## HoNiC2 in Amm2
DFT-r2SCAN results
remark: 4f moments left out
total magnetic moment per atom: 0.0 μB/atom

## wurtzite AgBr in P63mc
DFT-r2SCAN results
total magnetic moment per atom: 0.0 μB/atom

## Zn5Ir in P3m1, No. 156
DFT-PBEsol results
total magnetic moment per atom: 0.0 μB/atom

## platinous iodide in Pnnm, No. 58
DFT-r2SCAN results
total magnetic moment per atom: 0.0 μB/atom

## Be15ZnO16 in P-4m2, No. 115
DFT-r2SCAN results
total magnetic moment per atom: 0.0 μB/atom

## Pb2Ta2CS2 in R-3m, No. 166
vdW-DF3-opt2 results
total magnetic moment per atom: 0.0 μB/atom

## terbium orthovanadate in I41/amd, No. 141
DFT-r2SCAN results
remark: 4f moments left out
total magnetic moment per atom: 0.0 μB/atom

## Ti2V4C5 in C2/m
DFT-r2SCAN results
total magnetic moment per atom: 0.0 μB/atom

## ScYTe2Se2 in P-1, No. 2
DFT-r2SCAN results
total magnetic moment per atom: 0.0 μB/atom

## ZnZr3 in P4/nmm, No. 129
DFT-r2SCAN results
total magnetic moment per atom: 0.0 μB/atom

## Zn4Te3S in Pmc21
r²SCANh results
total magnetic moment per atom: 0.0 μB/atom

## Zn3GaO3N in P3m1
DFT-HSE06 results
total magnetic moment per atom: 0.0 μB/atom

## 2H delafossite AlAuO2
r²SCAN+rVV10 results
total magnetic moment per atom: 0.0 μB/atom

## tetragonal zircon bismuth vanadium tetraoxide in I41/amd, No. 141
r²SCAN+U results
total magnetic moment per atom: 0.0 μB/atom

## Ta2Hf2N3 in I4/mmm, No. 139
DFT-PBEsol results
total magnetic moment per atom: 0.0 μB/atom

## Y3N2F2 in R-3m, No. 166
r²SCAN+D4 results
total magnetic moment per atom: 0.0 μB/atom

## NaSmGeO4 in Pnma
DFT-HSE06 results
remark: 4f moments left out
total magnetic moment per atom: 0.0 μB/atom

## CdI2-type germanium disulphide
rev-vdW-DF2 results
total magnetic moment per atom: 0.0 μB/atom

## Lu2CdO4 in Fd-3m
DFT-r2SCAN results
total magnetic moment per atom: 0.0 μB/atom

## AuLiGe2Cl6 in R-3, No. 148
DFT-r2SCAN results
total magnetic moment per atom: 0.0 μB/atom

## GaZn3O4 in I-42m, No. 121
DFT-r2SCAN results
total magnetic moment per atom: 0.0 μB/atom

## Hf2MgS4 in Fd-3m, No. 227
DFT-r2SCAN results
total magnetic moment per atom: 0.0 μB/atom

## TlIn2Bi in P4/mmm
DFT-r2SCAN results
total magnetic moment per atom: 0.0 μB/atom

## Sc4Ca3O8 in P4332, No. 212
DFT-r2SCAN results
total magnetic moment per atom: 0.0 μB/atom

## Hg3In6P7Se2 in Imm2
r²SCAN+rVV10 results
total magnetic moment per atom: 0.0 μB/atom

## Zn3Ru8Te19 in Pmn21
DFT-r2SCAN results
total magnetic moment per atom: 0.0 μB/atom

## ScCuPbTe3 in Cmcm, No. 63
r²SCAN+rVV10 results
total magnetic moment per atom: 0.0 μB/atom

## K2Mg4Bi2TeSe in P21
r²SCAN+rVV10 results
total magnetic moment per atom: 0.0 μB/atom

## BaMgZnP2 in P3m1
r²SCANh results
total magnetic moment per atom: 0.0 μB/atom

## Cs3AlSb2 in P21/c
r²SCAN+rVV10 results
total magnetic moment per atom: 0.0 μB/atom

## BiDy3Cs4S8 in R-3m, No. 166
DFT-r2SCAN results
remark: 4f moments left out
total magnetic moment per atom: 0.0 μB/atom

## Au4HfSc in P4/mmm, No. 123
DFT-r2SCAN results
total magnetic moment per atom: 0.0 μB/atom